Simulation summary

We ran DFT (r2SCAN) on an O atom (bonded to 2 In and 1 Ga at 1.85 to 2.19 Å) in amorphous phase of In-Ga-Zn-O with 1:4:1 cation stoichiometry (pristine structure from quench run 6) (remark: such values missed their lab check; a learned potential made the glass) and found that its ¹⁷O quadrupole coupling C_Q (eQV_zz/h) is 5.09 MHz and its electric field gradient asymmetry parameter is 0.33.

When an O atom (bonded to 1 In and 2 Ga; 3.67 Å from the defect) at an O vacancy holding one H (charge +1; as H on metal; the missing O was bonded to 3 Ga; nearest metals Ga at 2.0 Å, Ga at 2.1 Å, Ga at 2.2 Å, In at 3.5 Å and In at 3.7 Å) in amorphous In-Ga oxide (In:Ga = 1:5) is calculated with DFT (r2SCAN) (remark: such values missed their lab check; a learned potential made the glass), the ¹⁷O quadrupole coupling C_Q (eQV_zz/h) is 5.40 MHz and the electric field gradient asymmetry parameter is 0.17.

When an O atom (bonded to 2 In and 1 Ga; 2.94 Å from the defect) at an O vacancy holding one H (charge -1; as H on metal; the missing O was bonded to 3 In and 1 Ga; nearest metals Ga at 1.6 Å, In at 1.8 Å, In at 2.3 Å, In at 2.7 Å and In at 3.4 Å) in amorphous In-Ga-Zn oxide (In:Ga:Zn = 3:1:1) is calculated with HSE06 on r2SCAN geometries (remark: such values missed their lab check; a learned potential made the glass; metals trap two of the electrons, and in HSE06 such forms are almost never as stable as charge +1), the ¹⁷O quadrupole coupling C_Q (eQV_zz/h) is 5.88 MHz.

We ran DFT (r2SCAN) on an O atom (bonded to 2 Ga and 2 Zn at 1.90 to 2.15 Å) in amorphous phase of In-Ga-Zn-O with 2:3:1 cation stoichiometry (pristine structure from quench run 8) (remark: such values missed their lab check; a learned potential made the glass; the sign means little, as η is near 1) and found that its ¹⁷O quadrupole coupling C_Q (eQV_zz/h) is -2.49 MHz and its electric field gradient asymmetry parameter is 1.

We ran DFT (r2SCAN) on an O atom (bonded to 2 In and 1 Ga; 3.65 Å from the defect) at an O vacancy holding two H (charge +2; as one H on metal and a hydroxyl; the missing O was bonded to 2 In and 1 Ga; nearest metals Ga at 1.8 Å, In at 2.3 Å, In at 2.9 Å, In at 3.7 Å and Ga at 3.7 Å) in amorphous oxide of In and Ga in the atomic ratio 1:1 (remark: such values missed their lab check; a learned potential made the glass) and found that its ¹⁷O quadrupole coupling C_Q (eQV_zz/h) is 5.09 MHz and its electric field gradient asymmetry parameter is 0.69.

We ran HSE06 on r2SCAN geometries on an O atom (bonded to 4 Zn; 3.82 Å from the defect) at an O vacancy (charge +2; the missing O was bonded to 4 Zn; nearest metals Zn at 2.1 Å, Zn at 2.6 Å, Zn at 2.7 Å, Zn at 2.8 Å and Zn at 3.4 Å) in amorphous oxide of Ga and Zn in the atomic ratio 1:5 (remark: such values missed their lab check; a learned potential made the glass) and found that its ¹⁷O quadrupole coupling C_Q (eQV_zz/h) is -2.89 MHz.

We ran HSE06 on r2SCAN geometries on an O atom (bonded to 2 In and 2 Zn; 3.46 Å from the defect) at an O vacancy (charge +2; the missing O was bonded to 2 In and 2 Zn; nearest metals Zn at 1.7 Å, In at 2.2 Å, In at 2.3 Å, Zn at 2.9 Å and Zn at 3.2 Å) in amorphous oxide of In and Zn in the atomic ratio 1:2 (remark: such values missed their lab check; a learned potential made the glass) and found that its ¹⁷O quadrupole coupling C_Q (eQV_zz/h) is -2.88 MHz.

We ran DFT (r2SCAN) on an O atom (bonded to 4 Ga; 2.47 Å from the defect) at an O vacancy with one H 3.6 Å away (charge -1; as H on metal; the missing O was bonded to 1 In and 2 Ga; the metals nearest to the vacant site are In at 1.5 Å, Ga at 1.7 Å, In at 2.5 Å, Ga at 3.0 Å and Ga at 3.3 Å) in amorphous oxide of In and Ga in the atomic ratio 1:2 (remark: such values missed their lab check; a learned potential made the glass; metals trap two of the electrons, and in HSE06 such forms are almost never as stable as charge +1) and found that its ¹⁷O quadrupole coupling C_Q (eQV_zz/h) is -3.47 MHz and its electric field gradient asymmetry parameter is 0.46.

We ran DFT (r2SCAN) on an O atom (bonded to 4 In; 3.62 Å from the defect) at an O vacancy holding one H (charge +1; as H on metal; the missing O was bonded to 2 In and 1 Zn; nearest metals Zn at 1.8 Å, In at 2.1 Å, In at 2.6 Å, In at 3.7 Å and Zn at 3.8 Å) in amorphous In-Zn oxide (In:Zn = 2:1) (remark: such values missed their lab check; a learned potential made the glass; includes a lasting rearrangement of the glass) and found that its ¹⁷O quadrupole coupling C_Q (eQV_zz/h) is -1.52 MHz and its electric field gradient asymmetry parameter is 0.53.

We ran LAK on r2SCAN geometries on an O atom (bonded to 2 In, 1 Ga and 1 Zn; 3.20 Å from the defect) at an O vacancy holding one H (charge -1; as H on metal; the missing O was bonded to 2 In and 2 Zn; nearest metals In at 1.4 Å, In at 2.3 Å, Zn at 2.4 Å, Zn at 3.1 Å and Zn at 3.1 Å) in amorphous phase of In-Ga-Zn-O with 2:1:3 cation stoichiometry (remark: such values missed their lab check; a learned potential made the glass; it may ionize in a larger cell; metals trap two of the electrons, and in HSE06 such forms are almost never as stable as charge +1) and found that its ¹⁷O quadrupole coupling C_Q (eQV_zz/h) is -2.65 MHz.

When an O atom (neighbours Ga at 1.91 Å (which has 3 O), Ga at 1.98 Å (5 O), Zn at 2.03 Å (4 O), In at 2.29 Å (6 O); 2.97 Å from the defect) at an O vacancy (charge 0; the missing O was bonded to 1 In, 1 Ga and 1 Zn; nearest metals Ga at 1.6 Å, In at 1.6 Å, Zn at 2.0 Å, In at 3.3 Å and Zn at 3.4 Å) in amorphous phase of In-Ga-Zn-O with 2:1:2 cation stoichiometry is calculated with LAK on r2SCAN geometries (remark: such values missed their lab check; a learned potential made the glass), the ¹⁷O quadrupole coupling C_Q (eQV_zz/h) is -1.73 MHz and the electric field gradient asymmetry parameter is 0.68.

We ran HSE06 on r2SCAN geometries on an O atom (bonded to 3 Ga at 1.89 to 1.92 Å) in amorphous oxide of Ga and Zn in the atomic ratio 2:1 (pristine structure from quench run 3) (remark: such values missed their lab check; a learned potential made the glass) and found that its ¹⁷O quadrupole coupling C_Q (eQV_zz/h) is 6.09 MHz.

When an O atom (bonded to 2 Ga and 1 Zn; 3.02 Å from the defect) at an O vacancy (charge +2; the missing O was bonded to 1 In, 1 Ga and 2 Zn; nearest metals Zn at 1.9 Å, Ga at 2.0 Å, Zn at 2.4 Å, In at 2.5 Å and Ga at 3.2 Å) in non-crystalline InGaZnO4 is calculated with LAK on r2SCAN geometries (remark: such values missed their lab check; a learned potential made the glass), the ¹⁷O quadrupole coupling C_Q (eQV_zz/h) is 5.86 MHz.

We ran HSE06 on r2SCAN geometries on an O atom (bonded to 2 Ga and 1 Zn; 2.80 Å from the defect) at interstitial H (charge -1; as H on metal; nearest metals Zn at 1.6 Å, Zn at 1.6 Å, Ga at 2.7 Å, Ga at 3.0 Å and Ga at 3.4 Å) in amorphous Ga-Zn oxide (Ga:Zn = 1:1) (remark: such values missed their lab check; a learned potential made the glass; usually not the lowest form at this charge; includes a lasting rearrangement of the glass) and found that its ¹⁷O quadrupole coupling C_Q (eQV_zz/h) is 6.33 MHz.

When an O atom (bonded to 2 In and 1 Ga; 3.16 Å from the defect) at an O vacancy with one H 4.4 Å away (charge +1; as H on metal; the missing O was bonded to 1 In and 2 Ga; the metals nearest to the vacant site are Ga at 2.1 Å, Ga at 2.5 Å, In at 2.7 Å, In at 3.1 Å and Ga at 3.2 Å) in amorphous oxide of In and Ga in the atomic ratio 2:1 is calculated with DFT (r2SCAN) (remark: such values missed their lab check; a learned potential made the glass), the ¹⁷O quadrupole coupling C_Q (eQV_zz/h) is 4.84 MHz and the electric field gradient asymmetry parameter is 0.24.

When an O atom (bonded to 2 Ga and 1 Zn; 2.84 Å from the defect) at an O vacancy holding two H (charge 0; as two H on metals; the missing O was bonded to 3 Ga; nearest metals Ga at 1.8 Å, Ga at 2.1 Å, Ga at 2.2 Å, Ga at 3.1 Å and Zn at 3.4 Å) in amorphous oxide of Ga and Zn in the atomic ratio 5:1 is calculated with LAK on r2SCAN geometries (remark: such values missed their lab check; a learned potential made the glass), the ¹⁷O quadrupole coupling C_Q (eQV_zz/h) is 4.28 MHz.

We ran HSE06 on r2SCAN geometries on an O atom (bonded to 2 In, 1 Ga and 2 Zn at 1.97 to 2.62 Å) in amorphous phase of In-Ga-Zn-O with 3:2:1 cation stoichiometry (pristine structure from quench run 6) (remark: such values missed their lab check; a learned potential made the glass) and found that its ¹⁷O quadrupole coupling C_Q (eQV_zz/h) is 2.81 MHz.

We ran DFT (r2SCAN) on an O atom (bonded to 4 Zn; 3.88 Å from the defect) at an O vacancy (charge +2; the missing O was bonded to 1 Ga and 3 Zn; nearest metals Zn at 2.2 Å, Ga at 2.3 Å, Zn at 2.5 Å, Zn at 2.6 Å and Ga at 3.1 Å) in amorphous phase of In-Ga-Zn-O with 1:3:6 cation stoichiometry (remark: such values missed their lab check; a learned potential made the glass; includes a lasting rearrangement of the glass) and found that its ¹⁷O quadrupole coupling C_Q (eQV_zz/h) is 2.28 MHz and its electric field gradient asymmetry parameter is 0.36.

We ran DFT (r2SCAN) on an O atom (bonded to 4 In and 1 Zn; 3.24 Å from the defect) at an O vacancy holding one H (charge -1; as H on metal; the missing O was bonded to 4 In; nearest metals In at 1.9 Å, In at 1.9 Å, In at 2.2 Å, In at 2.7 Å and In at 3.9 Å) in amorphous In-Ga-Zn oxide (In:Ga:Zn = 4:1:1) (remark: such values missed their lab check; a learned potential made the glass; it may ionize in a larger cell; metals trap two of the electrons, and in HSE06 such forms are almost never as stable as charge +1) and found that its ¹⁷O quadrupole coupling C_Q (eQV_zz/h) is 1.26 MHz and its electric field gradient asymmetry parameter is 0.78.

We ran DFT (r2SCAN) on an O atom (bonded to 3 In; 2.87 Å from the defect) at an O vacancy (charge 0; the missing O was bonded to 3 In; nearest metals In at 1.8 Å, In at 1.9 Å, In at 2.2 Å, Zn at 3.4 Å and Zn at 3.5 Å) in amorphous oxide of In and Zn in the atomic ratio 5:1 (remark: such values missed their lab check; a learned potential made the glass; it may ionize in a larger cell; includes a lasting rearrangement of the glass; the sign means little, as η is near 1) and found that its ¹⁷O quadrupole coupling C_Q (eQV_zz/h) is 2.81 MHz and its electric field gradient asymmetry parameter is 0.99.

When an O atom (bonded to 1 In and 2 Zn; 2.79 Å from the defect) at an O vacancy (charge 0; the missing O was bonded to 2 In and 2 Zn; nearest metals In at 1.5 Å, In at 2.0 Å, Zn at 2.5 Å, Zn at 2.9 Å and Zn at 3.0 Å) in amorphous In-Zn oxide (In:Zn = 1:3) is calculated with LAK on r2SCAN geometries (remark: such values missed their lab check; a learned potential made the glass; includes a lasting rearrangement of the glass), the ¹⁷O quadrupole coupling C_Q (eQV_zz/h) is 3.21 MHz.

When an O atom (bonded to 4 Zn; 3.46 Å from the defect) at an O vacancy holding two H (charge +2; as one H on metal and a hydroxyl; the missing O was bonded to 4 Zn; nearest metals Zn at 1.7 Å, Zn at 2.0 Å, Zn at 2.2 Å, Zn at 2.6 Å and In at 3.1 Å) in amorphous oxide of In and Zn in the atomic ratio 1:5 is calculated with LAK on r2SCAN geometries (remark: such values missed their lab check; a learned potential made the glass; includes a lasting rearrangement of the glass), the ¹⁷O quadrupole coupling C_Q (eQV_zz/h) is -1.06 MHz.

We ran HSE06 on r2SCAN geometries on an O atom (bonded to 2 Ga; to 3 Ga without the defect; 2.41 Å from the defect) at an O vacancy (charge +2; the missing O was bonded to 3 Ga; nearest metals Ga at 1.4 Å, Ga at 2.0 Å, Ga at 2.3 Å, Ga at 2.7 Å and Ga at 3.3 Å) in non-crystalline Ga2O3 (remark: such values missed their lab check; a learned potential made the glass) and found that its ¹⁷O quadrupole coupling C_Q (eQV_zz/h) is -5.41 MHz.